DFT results

Calculations on the reaction CH2NH2* → CHNH2* + H* on Si-terminated NiSi2(111) with RPBE//rev-vdW-DF2 (remark: not checked against measurements) yield a ΔE of reaction with adsorbates at infinite separation of 0.71 eV. Calculations on the reaction Ru(C6H6)(chd) → C12H13Ru* + H* (by C-H scission; Ru(C6H6)(chd) = (benzene)(1,3-cyclohexadiene)ruthenium) on bare Mo(110) surface (in-plane cell area 1.12 nm²) with r2SCAN+rVV10 (remark: not checked against measurements) yield an annealed-surface reaction energy, separated reactants to adsorbed products of -5.28 eV. Calculations on the reaction MoO(OH)* + H* → MoO* + H2O* on Mo/Si-terminated tetragonal MoSi2(110) with optB88-vdW//rev-vdW-DF2 (remark: this method puts whole depositions too far uphill) yield a ΔE of reaction with adsorbates at infinite separation of 1.61 eV. Calculations on the elementary reaction chain-C6* → CCCCC* + C* over Rh(111) (chain-C6: a chain of bare carbon atoms) with r2SCAN+rVV10//rev-vdW-DF2 (remark: not checked against measurements; the slab's lower magnetic state isn't used) yield a ΔE of reaction with adsorbates at infinite separation of -0.34 eV. With rev-vdW-DF2, we obtain for the reaction SiFI* → SiI* + F* on Ni/Si-terminated NiSi(111) (remark: not checked against measurements; the surface itself rearranges; an adsorbate has partly split) a ΔE of reaction with adsorbates at infinite separation of -0.74 eV. Calculations on the reaction Al(N(CH3)2)F2* → AlF2* + N(CH3)2* on Al-terminated γ-TiAl(110) with r2SCAN+rVV10//rev-vdW-DF2 (remark: this method puts whole depositions too far uphill; the slab's lower magnetic state isn't used) yield a ΔE of reaction with adsorbates at infinite separation of 0.58 eV. Calculations on the reaction chain-C6* → CCCC* + C2* on Si-terminated MnP-type RhSi(011) (axes b < a < c) (chain-C6: a chain of bare carbon atoms) with RPBE//rev-vdW-DF2 (remark: not checked against measurements) yield a ΔE of reaction with adsorbates at infinite separation of 0.68 eV. Calculations on the reaction O-H* + Hf(NMe2)4 → O-Hf(NMe2)3* + HNMe2 (Hf(NMe2)4 = tetrakis(dimethylamido)hafnium) at a full inhibitor layer of (dimethylamino)trimethylsilane (bound by SiMe3(NMe2) + H* → SiC3H9* + C2H7N; 0.7 per nm²) on methylated a-SiO2 (SiOCH model) with 2.8 Si-CH3 and 1.4 OH per nm² (in-plane cell area 1.45 nm²) with HSE06-D3(BJ)//r2SCAN+rVV10 (remark: not checked against measurements; one patch of a glass that a learned potential made; the slab may have a lower form) yield a ΔEr for forming the adsorbed products from the non-interacting reactants of -1.59 eV and a reaction energy from the separated reactants to the separated products of -1.06 eV. Calculations on the surface dissociation step CH3O* + * → CH3* + O* on Al/Co-terminated CoAl(110) with optB88-vdW//rev-vdW-DF2 (remark: not checked against measurements) yield a ΔE of reaction with adsorbates at infinite separation of -0.61 eV. Calculations on the reaction Ti(cyclo[CCHCHCHCH])(CH3)2(Cp)* → Ti(CH3)2(Cp)* + cyclo[CCHCHCHCH]* on Si-terminated C54-TiSi2(111) with r2SCAN+rVV10//rev-vdW-DF2 (remark: this method puts whole depositions too far uphill; the surface itself rearranges) yield a ΔE of reaction with adsorbates at infinite separation of 0.44 eV. With RPBE//r2SCAN+rVV10, we obtain for the reaction O-H* + Hf(NMe2)4 → O-Hf(NMe2)3* + HNMe2 (first ligand exchange) on hydroxylated monoclinic ZrO2(001), with 7.5 bridging OH per nm² (1.07 nm² cell) (remark: not checked against measurements) a reaction energy from separated reactants to separated products of 0.04 eV, a best-site reaction energy including product desorption, from separated reactants to separated products (best of the sites found) of -0.35 eV, a reaction energy ΔE, separated reactants → adsorbed products (before desorption) of 0.50 eV and a desorption energy of the gaseous product of -0.46 eV. With rev-vdW-DF2//r2SCAN+rVV10, we obtain for the reaction O-H* + GeCl4 → O-GeCl3* + HCl on amorphous Si2N2O slab bearing NH2 (1.7 nm⁻²), OH (3.4 nm⁻²) and NH (3.4 nm⁻²) (in-plane cell area 1.18 nm²) (remark: not checked against measurements; its edge-sharing tetrahedra may be unusually reactive; one patch of a glass that a learned potential made; the slab has a lower form) a reaction energy from the separated reactants to the separated products of -0.02 eV.